* rhombohedral La2PtGeO6 (space group R-3, #148), lattice fixed to that of La2PtSiO6: PBEsol electronic DOS in a window of about ±0.2 eV centered on the Fermi energy 0.428 states/eV per atom
* cubic AlAgO3 (space group Pm-3m, #221): PBEsol electronic DOS in a window of about ±0.2 eV centered on the Fermi energy 0.231 states/eV per atom
* orthorhombic TiSi (space group Cmmm, #65), biaxial ε_∥ = +3%, (001) plane: r2SCAN electronic DOS in a window of about ±0.2 eV centered on the Fermi energy 0.571 states/eV per atom, average in-plane normal stress (+ tensile, − compressive) 5.664 GPa
* trigonal PdCr2RuP4 (space group P-3m1, #164), biaxial ε_∥ = -2.4%, (0001) plane: PBE electronic DOS in a window of about ±0.2 eV centered on the Fermi energy 0.516 states/eV per atom, E_strained − E_unstrained 4.241 meV/atom, average in-plane normal stress (+ tensile, − compressive) -1.486 GPa